Calculated properties

orthorhombic As2Ga3Sb [Imm2], (010) slab, 18.5 Å slab by BLYP+D3(BJ) → ionization potential (IP) 4.20 eV
ZrSiO4 [I41/amd], (110) surface, 7.0 Å film by HSE06@PBE → ionization potential (IP) 9.04 eV
CaO (calcium oxide), (110) slab, 13.3 Å slab by LDA → ionization potential (IP) 3.94 eV
rhombohedral CaO2Zn [R-3m], (11-20) slab, 4.8 Å slab by PBEsol → ionization potential (IP) 3.97 eV
trigonal ordered InSe0.5S0.5 [P-3m1], sheet, 4L by HSE06@PBE → ionization potential (IP) 5.97 eV
rhombohedral ordered In0.6Al0.4P [R3m], (11-20) slab, 4.1 Å slab by PBE → ionization potential (IP) 5.67 eV
α-quartz germanium dioxide [P3_221], (0001) slab, 9.5 Å slab by rSCAN → ionization potential (IP) 8.73 eV
AlBNAs [R3m], (11-20) surface, 8.1 Å film by HSE06@PBE → ionization potential (IP) 5.19 eV